DFT results

Compound  Symmetry  System  Method  Remark  Result
K₃Cl₂Br  #139  -  PBEsol  -  a 4.500 Å; cell parameter along the c axis 19.04 Å; theoretical density 2.309 g/cc; mean nearest-neighbour distance 3.130 Å; shortest center-to-vertex distance in the Cl coordination polyhedron 3.104 Å; longest Cl–neighbour distance in the first coordination sphere 3.182 Å
Al₄Ni₃Co  #123  under 6 GPa pressure  rSCAN  -  DOS near EF (about ±0.2 eV) 0.415 states/eV per atom
CrTiTl₄O₆  #15  -  PBE+U  -  maximum local spin moment 2.980 Bohr magnetons
VTaS₅  #107  under 1 GPa pressure  PBEsol  -  DOS near EF (about ±0.2 eV) 0.560 states/eV per atom
ordered Al₀.₅Ga₀.₅P  #115  under uniaxial strain of -2.25% in the [110] direction, other dimensions fixed  PET-OMAD-S (machine-learned potential)  without LO-TO splitting  top zone-centre optical mode 439 cm^-1
ordered Mg₀.₅Zn₀.₅S₀.₅Se₀.₅  #160  -  GLLB-SC  -  calculated E_gap 3.4 eV
MnRuO3  R3c  +2% biaxial strain in the (0001) plane, other dimensions held  RPBE  doubtful  calculated E_gap 0.0 eV
BiCuAsCl  #160  -  MACE-MPA-0+D3(BJ) (machine-learned potential)  without LO-TO splitting  top zone-centre optical mode 208 cm^-1
KBiO2  R-3m  at 5 GPa  r²SCAN  -  electron effective mass 0.36 m0
K2FeNb5O15  Cmmm  -  r²SCAN  -  calculated gap between occupied and unoccupied bands at the sampled k-points (may overestimate the band gap, reported as 0 below 0.1 eV) 1.37 eV
cubic perovskite rubidium zinc fluoride  -  under biaxial strain of +1.5% in the (111) plane, other dimensions fixed  PBE  -  mean nearest-neighbour distance 2.287 Å; shortest center-to-vertex distance in the Rb coordination polyhedron 2.976 Å; longest Rb–neighbour distance in the first coordination sphere 3.006 Å
ZnMg₅O₆  #157  under 10 GPa pressure  PET-OMAD-S (machine-learned potential)  -  volume per atom 10 Å³/atom
SnGe3  P-3m1  -  r²SCAN  -  volume per atom 26 Å³/atom
Sn₂Ni₂CuAg₃  #115  -  PBEsol  -  formation enthalpy 0.0 eV/atom
Al₃B₅N₈  #38  -  r²SCAN+D3(BJ)  -  electron effective mass 0.52 m0
CsGeBrI2  Pmm2  -  vdW-DF-cx  -  directional harmonic mean hole mass ⟨1/mh*⟩⁻¹ 0.075 m0